Calculated properties

When Y<sub>2</sub>Mn<sub>3</sub>Si<sub>5</sub> (space group P4/mnc, #128) is calculated with DFT-r2SCAN, the saturation magnetic polarisation J<sub>s</sub> is 0.13 T and the DOS spin polarization at E<sub>F</sub> is 8 %.
When ordered Ga<sub>0.5</sub>Al<sub>0.5</sub>N (space group P3m1, #156) is calculated with DFT-HSE06, the theoretical E<sub>g</sub>^dir is 4.21 eV and the bandgap calculated with spin–orbit coupling (SOC) is 4.20 eV.
We ran DFT-r2SCAN on Au<sub>4</sub>In<sub>2</sub>Bi (space group C2/c, #15) and found that its ħω_p is 4.70 eV, its rms Fermi velocity ⟨v_F²⟩^(1/2) is 7.24 ×10⁵ m/s, its interconnect figure of merit ρλ is 17.3 ×10⁻¹⁶ Ω m², its lowest plasma frequency ω<sub>p</sub> is 4.29 eV, its max. plasma freq. is 4.98 eV and its resistivity–mean free path product along the best axis is 15.6 ×10⁻¹⁶ Ω m².
We ran DFT-r2SCAN on Rb(O<sub>2</sub>)<sub>3</sub> (space group C2/c, #15) and found that its electric field gradient V<sub>zz</sub> at Rb is 0.61 ×10²¹ V/m², its η<sub>Q</sub>(Rb) is 0.84, its absolute value of the nuclear quadrupole coupling constant of rubidium is 1.96 MHz and its highest nuclear quadrupole resonance frequency of rubidium is 1.09 MHz.
When Zn<sub>2</sub>TeO<sub>5</sub> (space group C2/c, #15) is calculated with DFT-HSE06, the theoretical E<sub>g</sub>^dir is 3.27 eV, the bandgap calculated with spin–orbit coupling (SOC) is 3.11 eV and the theoretical direct band gap with SOC is 3.27 eV.
When Ti<sub>6</sub>Ga<sub>2</sub>C (space group Fm-3m, #225) is calculated with DFT-r2SCAN, the g(E<sub>F</sub>) is 0.92 per eV per atom.
We ran DFT-r2SCAN on LaPt<sub>2</sub>GaSi (space group P4/nmm, #129) and found that its reflectivity for light of wavelength 450 nm is 42 %, its reflectivity for light of wavelength 550 nm is 46 %, its reflectivity for light of wavelength 633 nm is 53 % and its reflectivity for light of wavelength 650 nm is 54 %.
When YW4O12 (space group Fmmm) is calculated with r²SCAN+U, the g(E<sub>F</sub>) is 0.11 per eV per atom.
We ran DFT-r2SCAN on YSc<sub>3</sub>Ir<sub>2</sub> (space group Pmc2<sub>1</sub>, #26) and found that its real permittivity ε′ at 633 nm is 2.9 and its Im(ε) at 633 nm is 16.
We ran DFT-r2SCAN on K4BaV6O18 (space group R3c) and found that its m* of holes parallel to the (001) plane is 12 m_e and its m<sub>h</sub>* (∥ c) is 17 m_e.
When CrUSe4 (space group P2/m) is calculated with r²SCAN+rVV10 shifted to the HSE06 gap, the 589 nm index of refraction with vibration direction nearly normal to (001) is 3.12, the index of refraction at 589 nm along a principal axis tilted 10° from a is 3.88 and the refractive index n<sub>b</sub> at 589 nm is 4.10.
When ordered NbTe<sub>0.5</sub>S<sub>1.5</sub> (space group Pm, #6) is calculated with r²SCAN+rVV10, the bulk modulus B is 42 GPa.